DFT results

1. vanadium(IV) oxide(R), neutral Vac_O center, 24 atoms per supercell: LDA (remark: doubtful) net spin magnetisation per cell 2.343 μB
2. trigonal InGaP2 [P3m1], neutral V_P center (site 6 of 6), 36 atoms per supercell: PBE (remark: doubtful) net spin magnetisation per cell 0.334 μB, largest on-site spin moment 0.036 μB
3. tetragonal InAl2P3 [I-4m2], Cd_In center, 1/5 substitution: PBEsol (remark: doubtful: the moment doesn't fit the electron count, so bands are partly filled on this k-mesh) net spin magnetisation per cell 0.607 μB, largest on-site spin moment 0.029 μB
4. sulvanite copper niobium sulfide [P-43m], neutral V_Nb center, 32 atoms per supercell: vdW-DF2 net spin magnetisation per cell 1 μB, largest on-site spin moment 0.186 μB
5. trigonal W4S3Se3Te2 [P3m1], Cl_Te center (site 1 of 2), 1/6 substitution: r2SCANh (remark: doubtful) net spin magnetisation per cell 0.500 μB, largest on-site spin moment 0.112 μB
6. monoclinic GeSi3O8 [C2/m], N_O center (site 2 of 3), with 4.17% nitrogen: LDA net spin magnetisation per cell 1 μB, largest on-site spin moment 0.846 μB
7. cubic perovskite potassium trifluoromanganate, Al_Mn center, 1/8 substitution: PBEsol (remark: doubtful: the moment doesn't fit the electron count, so bands are partly filled on this k-mesh) net spin magnetisation per cell 4.52 μB, largest on-site spin moment 4.469 μB
8. trigonal InGa3Se4 [P3m1], Sn_In center (site 2 of 2), 1/6 substitution: PBE+D3(BJ) (remark: doubtful) net spin magnetisation per cell 0.250 μB, largest on-site spin moment 0.041 μB